DFT results

Compound & Space group & Method & Remark & Magnetization M [μB/atom] \\
\hline
hexagonal AlGaTb & P-6m2 & DFT (r2SCAN) & 4f moments left out & 0.00 \\
Pt4Te3Se & R3m & r2SCAN+D4 & - & 0.00 \\
tetragonal PtNi4 & I4/m & DFT (r2SCAN) & - & 0.70 \\
CsAg2TaTe4 & Ama2 & DFT (r2SCAN) & - & 0.00 \\
orthorhombic Lu3B5O12 & Pmna & DFT (r2SCAN) & - & 0.00 \\
cubic AuRb & Fm-3m & DFT (r2SCAN) & - & 0.00 \\
Li3LaTi2Nb2O12 & Pn-3 & hybrid DFT (HSE06) & - & 0.00 \\
cubic LiI & Fm-3m & r2SCAN+D4 & - & 0.00 \\
trigonal GaInPtCa2As3 & P3m1 & r2SCAN+rVV10 & - & 0.00 \\
tetragonal Be13Zn3Cd4Te20 & P-4m2 & r2SCAN+rVV10 & - & 0.00 \\
InGeTe2 & P4/mmm & DFT (r2SCAN) & - & 0.00 \\
trigonal Zr2CI2 & P-3m1 & DFT (r2SCAN) & - & 0.00 \\
Mg2Zr2(TeO6)(BO3)2 & R3 & DFT (r2SCAN) & - & 0.00 \\
monoclinic CuNaO2 & P2_1/c & r2SCAN+U & - & 0.00 \\
orthorhombic La2HPO2 & Imm2 & r2SCAN+D4 & - & 0.00 \\
cubic SnPdLi2 & F-43m & r2SCAN+rVV10 & - & 0.00 \\